DFT results

Compound	Symmetry	System	Theory	Result
W2MoSi6	Fmmm	-	optB88-vdW	density of states within about 0.2 eV of the Fermi level 0.076 states/eV per atom
Hf2RuRh	Fm-3m	on the lattice of Ti2RuRh	LDA	density of states within about 0.2 eV of the Fermi level 0.594 states/eV per atom; mean Fermi velocity 5.157 10⁵ m/s
WHfSc2O	P4/mmm	-	r2SCAN	density of states within about 0.2 eV of the Fermi level 0.517 states/eV per atom
ordered W0.5Mo0.5	R3	-	r2SCAN	density of states within about 0.2 eV of the Fermi level 0.381 states/eV per atom
AuCuBa2	R3m	-	r2SCAN	density of states within about 0.2 eV of the Fermi level 0.690 states/eV per atom; mean Fermi velocity 3.609 10⁵ m/s; Drude plasma energy (mean over directions) 2.361 eV; Drude plasma energy (in the basal plane) 2.286 eV; Drude plasma energy (along c) 2.504 eV; resistivity times mean free path, ρλ (mean over directions) 47.88 10⁻¹⁶ Ω m²
PtTi3N	Pmmm	-	r2SCAN+SOC	density of states within about 0.2 eV of the Fermi level 0.760 states/eV per atom
mercury telluride (HgTe)	P63/mmc	using the PbTe cell parameters	LDA	density of states within about 0.2 eV of the Fermi level 0.678 states/eV per atom; mean Fermi velocity 4.573 10⁵ m/s
AuPd2Sc3	P4/mmm	using the Sc3Pd2Cu cell parameters	LDA	density of states within about 0.2 eV of the Fermi level 0.777 states/eV per atom